Simulation summary

formula, system, method, remark, result
m-HfO2(001)/a-SiO2 heterostructure, Hf atom (bonded to 6 O at 2.00 to 2.14 Å; 2.3 Å from the defect's centre; 4.2 Å into the monoclinic HfO2 from the interface) at an O vacancy (charge +2; 2.5 Å into the monoclinic HfO2 from the interface) in a stack, PBEsol ΔSCF on HSE06 geometries, atoms' shifts narrowly missed their lab check; one small model of the interface; the frozen core made Hf's shifts 21% too large in test molecules, "ΔBE (Hf 4f, same atom, with defect minus without) 0.27 eV; initial-state contribution to the Hf 4f core-level shift relative to the same atom without the defect 0.23 eV; final-state contribution to the Hf 4f core-level shift relative to the same atom without the defect 0.04 eV"
HfO2/SiO2:N/Si(001), Hf atom (bonded to 4 O at 1.95 to 2.16 Å and 1 N at 2.04 Å; 0.4 Å into the amorphous HfO2 from the SiO2/HfO2 interface nearest the channel's lower face) in a stack, HSE06 ΔSCF, atoms' shifts narrowly missed their lab check; one small model of the interface; a final state kept from drawing electrons into an empty level; the frozen core made Hf's shifts 21% too large in test molecules, Hf 4f BE shift (reference: mean peak position inside the amorphous HfO2 film) -0.65 eV